aqueous cleavage of the Ga-O bond of Ga(OH)2(H2O)-OSn(OH)3 (a cluster model of an oxide of In, Ga, Zn or Sn, such as IGZO or ITO) by HF2⁻, 3 further explicit waters, etchant at 1 mol/L, a path on which the metal first binds the new group; B3LYP-D4/C-PCM (remark: this method missed its lab check; the metal has fewer neighbors than in many solids, so may react far more easily than its film; the metal may hold too few waters; ωB97M-V's barriers on metals are below measured ones; forms with a further bridge, which can be much lower, were left out); Gibbs energy rise at 25 °C (between the two points that set ωB97M-V's barrier): 19.3 kJ/mol
Sr-doped polar orthorhombic HfO2 (Pca2₁) with Sr on 3.12% of cation sites and charge-compensating vacancies on 1.56% of O sites, (111) film at +2% biaxial strain, one quasi-random Hf31SrO63 cell, single domain, axis 1 the long one and 3 along the polarization as counted from fluorite; DFT (LDA) (remark: not checked against measurements); piezoelectric constant e33: -1.28 C/m²; piezoelectric constant e31: -1.60 C/m²; piezoelectric constant e32: -1.50 C/m²; piezoelectric constant e15: -0.29 C/m²; piezoelectric constant e24: 0.65 C/m²
the third transition state in the aqueous cleavage of the Si-Sb bond of SiH2(OH)-SbH2 (a cluster model of antimony-doped silicon) by F⁻, 3 further explicit waters, etchant at 1 mol/L, associative path; at this point: H transfer; B3LYP-D4/C-PCM; Si-Sb distance (bond to the leaving group): 4.335 Å; magnitude of the imaginary frequency: 1245 cm-1
a free-standing (001) film of 6 cation layers cut from polar orthorhombic (Pca21) HfO2, polar axis c, 1×2 cell, with 2 × (OH⁻ added on the positive face and H⁺ added on the negative face), doped with 1 N for O and 1 F for O per 52 Å² cell, dopants in the outermost cation layer at the polarization's negative face; PBEsol on r2SCAN+rVV10 geometries (remark: not checked against measurements); solution energy (taking up HF and NH3 and giving off H2O): 0.079 eV per N